Simulation summary

Within HSE06, MgMn5SSe5 [Cm] (remark: not the ground state) is found to have a formation energy of -1.08 eV per atom.